DFT results

Within r²SCAN, a Zn(Pd) center in L12 FePd3 (space group Pm-3m) (1 in 24) is found to have a ΔE_sub of -0.58 eV. Within r²SCAN, an O(C) center (next to 3 Nb and 3 Ti) in C2 N2 Nb3 Ti1 (space group R3m) (1 in 8) is found to have a ΔE_sub of -2.81 eV. Bi2 Se1 Te2 (space group P21/m) was studied in GGA-PBEsol, where its average volume per atom equals 32.2 A^3/atom. Cd substituting for Pd (next to 2 Fe, 2 Mn, 6 Ni and 2 Pd) in MnFePd2Ni4 (space group Pmm2) (1 in 8) was studied in GGA-PBEsol, where its cell length a equals 3.639 angstrom, its length of lattice vector b equals 3.634 angstrom, its lattice parameter c equals 7.282 angstrom, its ⟨d⟩ from the doped site to its 12 NNs equals 2.646 angstrom and its relative change in volume per atom equals 0.937 %. A neutral Va(N) center in C1 Hf4 N4 Ti1 (space group I4/m) (30-atom cell, from the pure elements) was studied in SevenNet-0 (machine-learned potential), where its formation enthalpy equals 3.42 eV. Within r²SCAN, Ba1 Mg3 (space group Fm-3m) is found to have a cell length a of 7.873 angstrom, a volumetric mass density of 2.861 g/cc, an average nearest-neighbor distance of 3.409 angstrom and a separation of the closest pair of atoms of 3.409 angstrom. Within r²SCAN, Ni1 P2 Y1(100) surface (space group I-4m2) (3.8 Å film) is found to have a work function Φ of 3.97 eV. Within r²SCAN, a neutral Va(Al) center in Al2 Cr1 Ir1 (space group Fm-3m) (32-atom cell) is found to have a density of electronic states g(E) within roughly 0.4 eV on either side of the Fermi level of 0.216 states/eV per atom, a spin polarisation in the vicinity of the Fermi level of 16.21 %, a net spin magnetisation per cell of 25.05 μ_B and a maximum local spin moment of 3.188 μ_B. L21 MnRh2Al was studied in r²SCAN, where its cell length a equals 6.009 angstrom, its volumetric mass density equals 8.809 g/cc, its average nearest-neighbor distance equals 2.602 angstrom and its separation of the closest pair of atoms equals 2.602 angstrom. When it is measured, a = 6.022 Å (L2_1 Heusler). An In(Ga) center in Al5 Ga1 (space group P-6m2) (1 in 4) was studied in GGA-PBEsol, where its density of electronic states g(E) within roughly 0.4 eV on either side of the Fermi level equals 0.392 states/eV per atom. A neutral Ca(i) center in Bi1 Ca2 O6 Sn1 (space group R3) (30-atom cell) was studied in GGA-PBEsol (remark: doubtful: the average over energy may be far from the value at the Fermi level itself, and can even change the other way), where its density of electronic states g(E) within roughly 0.4 eV on either side of the Fermi level equals 0.102 states/eV per atom. Within r²SCAN, a (010) film of GaAl2N3 (about 14 Å thick ({110} on the underlying cubic axes), with B for the outermost Al) is found to have an EA of 3.61 eV. Cu1 Ga4 Ni1 (space group Fmmm) was studied in r²SCAN, where its density of electronic states g(E) within roughly 0.4 eV on either side of the Fermi level equals 0.412 states/eV per atom. Within HSE, Pd3 Te8 V1 (space group C2/m) (remark: not the ground state; doubtful: the cells may be in different spin or electronic states, so their differences needn't come from the stated change) is found to have a maximum local spin moment of 2.366 μ_B. Within HSE, titanium orthosilicate(100) surface (space group P-421m) (4.4 Å film) is found to have a surface energy γ of 0.71 J/m^2. ScAl3As4S16 (space group I-4) was studied in PET-OMat-S (machine-learned potential) (remark: doubtful: the cell is unstable against strain in DFT), where its C44 equals 13.82 GPa, its Poisson's ratio from the Hill-averaged bulk and shear moduli equals 0.266, its polycrystalline P-wave velocity equals 3.389 km s⁻¹, its aggregate shear-wave velocity VS equals 1.913 km s⁻¹ and its θD from the mean sound velocity equals 213.4 K.